Simulation summary

1. Ti2AsTe6 (C2/m): r²SCAN+rVV10 EFG tensor eigenvalue Vzz for Ti -1.93 ×10²¹ V/m², asymmetry parameter η of the Ti EFG tensor 0.80, absolute value of the nuclear quadrupole coupling constant of titanium 11.6 MHz, position of the highest-frequency peak in the titanium NQR spectrum 2.31 MHz, EFG tensor eigenvalue Vzz for As 4.33 ×10²¹ V/m², asymmetry parameter η of the As EFG tensor 0.79
2. Cu2MnAlSe4 (I-42m): r²SCAN EFG tensor eigenvalue Vzz for Se 6.66 ×10²¹ V/m², asymmetry parameter η of the Se EFG tensor 0.40
3. Ag3MgCl8 (C2/m): r²SCAN+rVV10 EFG tensor eigenvalue Vzz for Mg 1.29 ×10²¹ V/m², asymmetry parameter η of the Mg EFG tensor 0.30, absolute value of the nuclear quadrupole coupling constant of magnesium 6.22 MHz, position of the highest-frequency peak in the magnesium NQR spectrum 1.83 MHz
4. Ti6IrP2 (P-62m): r²SCAN EFG tensor eigenvalue Vzz for P 0.80 ×10²¹ V/m², asymmetry parameter η of the P EFG tensor 0.18
5. V2CuSb3 (P-4m2): r²SCAN EFG tensor eigenvalue Vzz for V -3.15 ×10²¹ V/m², asymmetry parameter η of the V EFG tensor 0.46, absolute value of the nuclear quadrupole coupling constant of vanadium 3.97 MHz, position of the highest-frequency peak in the vanadium NQR spectrum 0.831 MHz, EFG tensor eigenvalue Vzz for Cu 0.24 ×10²¹ V/m², asymmetry parameter η of the Cu EFG tensor 0.00
6. Ca3PdGa3 (C2/m): r²SCAN EFG tensor eigenvalue Vzz for Pd 3.69 ×10²¹ V/m², asymmetry parameter η of the Pd EFG tensor 0.01, absolute value of the nuclear quadrupole coupling constant of palladium 58.9 MHz, position of the highest-frequency peak in the palladium NQR spectrum 17.7 MHz
7. GaAl5 (Cmmm): r²SCAN EFG tensor eigenvalue Vzz for Ga 0.48 ×10²¹ V/m², asymmetry parameter η of the Ga EFG tensor 0.83, absolute value of the nuclear quadrupole coupling constant of gallium 1.98 MHz, position of the highest-frequency peak in the gallium NQR spectrum 1.09 MHz
8. C4H8CaO10P2 (P2/c): r²SCAN+rVV10 EFG tensor eigenvalue Vzz for Ca -2.79 ×10²¹ V/m², asymmetry parameter η of the Ca EFG tensor 0.51, absolute value of the nuclear quadrupole coupling constant of calcium 2.75 MHz, position of the highest-frequency peak in the calcium NQR spectrum 0.573 MHz, EFG tensor eigenvalue Vzz for P 4.04 ×10²¹ V/m², asymmetry parameter η of the P EFG tensor 0.12
9. VCoGa (P6_3/mmc): r²SCAN EFG tensor eigenvalue Vzz for V -3.58 ×10²¹ V/m², asymmetry parameter η of the V EFG tensor 0.00, absolute value of the nuclear quadrupole coupling constant of vanadium 4.50 MHz, position of the highest-frequency peak in the vanadium NQR spectrum 0.964 MHz, EFG tensor eigenvalue Vzz for Co 1.82 ×10²¹ V/m², asymmetry parameter η of the Co EFG tensor 0.00
10. Fe4CoNi7 (P-1): r²SCAN EFG tensor eigenvalue Vzz for Co 3.61 ×10²¹ V/m², asymmetry parameter η of the Co EFG tensor 0.19, absolute value of the nuclear quadrupole coupling constant of cobalt 36.7 MHz, position of the highest-frequency peak in the cobalt NQR spectrum 7.84 MHz
11. YNi3Cu9 (C2/m): r²SCAN EFG tensor eigenvalue Vzz for Y 1.77 ×10²¹ V/m², asymmetry parameter η of the Y EFG tensor 0.51
12. Na2SrUS4 (I-4m2): r²SCAN EFG tensor eigenvalue Vzz for Sr 1.23 ×10²¹ V/m², asymmetry parameter η of the Sr EFG tensor 0.09, absolute value of the nuclear quadrupole coupling constant of strontium 9.10 MHz, position of the highest-frequency peak in the strontium NQR spectrum 1.52 MHz